Li2Pd3Al in #164 / r2SCAN meta-GGA / ε″ (interband, 3 eV): 8.1 / ε″ (interband, 5 eV): 4.5
LiBaYS3 in #63 / r2SCAN shifted to the HSE06 gap / static refractive index n(0): 2.24 / electronic part of the relative permittivity (εel): 5.02 / real refractive index (589 nm): 2.34 / birefringence in the long-wavelength limit: 0.051 / birefringence Δn at 589 nm: 0.065 / constringence: 16
Pb3SnTe4 in #31, 119Sn Mössbauer spectrum / r2SCAN+rVV10 / isomer shift (IS) at the Sn site relative to CaSnO3 or SnO2: 3.39 mm/s / Sn quadrupole splitting: 0.35 mm/s / Vzz(Sn): -4.18 ×10²¹ V/m² / (Vxx − Vyy)/Vzz at the Sn site: 0.24
Ag2AuZn2 in #12 / r2SCAN meta-GGA (remark: elastically unstable) / elastic tensor component C44: 46.3 GPa / elastic tensor component C55: 39.3 GPa / elastic tensor component C66: 3.5 GPa / elastic tensor component C15: 6.6 GPa / elastic tensor component C25: 15.8 GPa / elastic tensor component C35: -16.9 GPa
Rb3Sb2OCl10 in I4/mmm / r2SCAN+rVV10 / N(EF) including spin-orbit coupling: 0.25 per eV per atom
Ca2ZrSi4O12 in #11 / r2SCAN meta-GGA / Zr 4d electron count per atom (filled states): 1.7 / band center ε_4d − E_VBM of occupied Zr states: -3.31 eV / Si 3p electron count per atom (filled states): 0.9 / band center ε_3p − E_VBM of occupied Si states: -4.23 eV / O 2p electron count per atom (filled states): 5.2 / band center ε_2p − E_VBM of occupied O states: -2.43 eV
C16H14CuN8 in #14 / r2SCAN+rVV10 / volume: 9 Å3/atom
Ti2PdN in #160 / r2SCAN meta-GGA / PDOS(EF) of titanium 3d orbitals per eV per atom of Ti: 1.04 / PDOS(EF) of palladium 4d orbitals per eV per atom of Pd: 0.28 / PDOS(EF) of nitrogen 2p orbitals per eV per atom of N: 0.083
Cs2USe3 in #63 / r2SCAN+rVV10 shifted to the HSE06 gap / calculated onset energy in excess of the band gap Eg: 0.33 eV / direct absorption edge (α = 10 μm⁻¹): 3.72 eV / absorption coefficient at 589 nm from direct transitions: 0.00 per μm / maximum theoretical PV efficiency for a 0.5-micrometer-thick absorber (direct absorption only): 2.8 %
C2H20CdN6O12S2 in #2 / r2SCAN+rVV10 shifted to the HSE06 gap / index of refraction at 589 nm approximately perpendicular to the bc-plane: 1.54 / refractive index at 589 nm at 22° to the c axis: 1.62 / principal refractive index at 589 nm (20° from b): 1.64
K6OCl4 in #167 / HSE06 hybrid DFT / calculated band-gap energy: 3.2 eV
HfIrPt in #63 / r2SCAN meta-GGA / real dielectric function ε1(633 nm): 6.6 / absorptive part ε2 of the complex permittivity for 633 nm light: 19
Ta3SIBr6 in #156 / HSE06 hybrid DFT / calculated band-gap energy: 1.6 eV
KLiTcBr6 in #163 / r2SCAN+rVV10 / K 3p electron count per atom (filled states): 6.0 / band center ε_3p − E_VBM of occupied K states: -12.10 eV / Tc 4d electron count per atom (filled states): 5.3 / band center ε_4d − E_VBM of occupied Tc states: -2.63 eV / Br 4p electron count per atom (filled states): 5.4 / band center ε_4p − E_VBM of occupied Br states: -1.60 eV
BaSrCa2Ni in #123 / r2SCAN meta-GGA / Ba 5p electron count per atom (filled states): 6.0 / centre of gravity of the occupied Ba 5p states with respect to the Fermi energy: -13.89 eV / Ni 3d electron count per atom (filled states): 9.2 / centre of gravity of the occupied Ni 3d states with respect to the Fermi energy: -1.40 eV
VRu2Ir in #1 / r2SCAN meta-GGA / mean Bader effective charge QB of V: 1.20 e / mean Bader effective charge QB of Ru: -0.26 e / mean Bader effective charge QB of Ir: -0.69 e